First-principles data

CaRh2Sb2 [P4/nmm] was studied in r²SCAN, where its ρ$_{calc}$ equals 7.63 g cm⁻³.

NaSn$_{5}$ [P$\bar{4}$2$_{1}$m, no. 113] was studied in r²SCAN, where its ρ$_{calc}$ equals 5.68 g cm⁻³.

Within r²SCAN, Co3Ru [P63/mmc] is found to have a ρ$_{calc}$ of 9.92 g cm⁻³.

Y$_{2}$Ni$_{4}$InSn$_{3}$ [P$\bar{4}$m2, no. 115] was studied in r²SCAN, where its ρ$_{calc}$ equals 7.69 g cm⁻³.

BaIn2Sn2 [I4/mmm] was studied in r²SCAN (remark: elastically unstable), where its ρ$_{calc}$ equals 6.26 g cm⁻³.

Within r²SCAN, Pt$_{2}$SnS$_{3}$ [P$\bar{3}$m1, no. 164] is found to have a ρ$_{calc}$ of 8.57 g cm⁻³.

Within r²SCAN, Ce1 Ga3 Pd2 [P6/mmm, no. 191] is found to have a ρ$_{calc}$ of 8.67 g cm⁻³.

Ca5Nb4O15 [P-3m1] was studied in r²SCAN, where its ρ$_{calc}$ equals 4.43 g cm⁻³.